Computed values

amorphous In-Ga mixed oxide with a molar In-to-Ga ratio of 1:1, O atom (neighbours In at 2.19 Å (which has 4 O), In at 2.20 Å (5 O), In at 2.21 Å (6 O), In at 2.24 Å (5 O); 2.76 Å from the defect) at an O vacancy (charge 0; the missing O was bonded to 2 In and 1 Ga; nearest metals Ga at 1.7 Å, In at 1.9 Å, In at 2.0 Å, Ga at 3.7 Å and In at 3.7 Å) by DFT (r2SCAN) (remark: such values missed their lab check; a learned potential made the glass; the structure isn't a minimum in HSE06) → nuclear quadrupole coupling constant C_Q of ¹⁷O 1.73 MHz, EFG tensor asymmetry 0.28